* LaYMgAl (P4mm, tetragonal): PBEsol ΔH_f -0.25 eV per atom
* AgGaP2Se6 (P-31c, trigonal): HSE06+D3 calculated lowest direct bandgap 1.591 eV; vs experiment: AgGaP2Se6 (α, orthorhombic, Pbca): band gap = 2.6 eV
* CoPt3Ni4 (C2/m): EAM (force field) volume per atom 12.2 Å^3/atom
* Cu7Cd (Fm-3m): GFN1-xTB (tight binding) minimum optical phonon frequency ω_min at the Γ point (imaginary modes negative) 49.26 cm^-1